We ran r2SCAN meta-GGA on Ni₂RuW [I-4m2, no. 119] and found that its lattice parameter a is 3.700 Å, its cell length c is 7.340 Å, its volumetric mass density is 13.30 g/cm^3, its mean nearest-neighbour (NN) spacing is 2.606 Å and its minimum nearest-neighbour distance for W is 2.606 Å.
We ran HSE06 hybrid DFT on Mo₃Nb₂Al [Cmmm, no. 65] and found that its softest optical mode frequency at q = 0 (negative if unstable) is 117.6 cm-1.
We ran SevenNet-0 (machine-learned potential) on delta-WN [P-6m2, no. 187] (ε_biax = +2% in the (10-10) plane, all other strains zero) and found that its softest optical mode frequency at q = 0 (negative if unstable) is 206.8 cm-1.
We ran r2SCAN meta-GGA on NiPt₂W [Pmmm, no. 47] and found that its lattice parameter a is 2.731 Å, its cell length b is 3.874 Å, its cell length c is 5.343 Å, its volumetric mass density is 18.59 g/cm^3 and its mean nearest-neighbour (NN) spacing is 2.652 Å.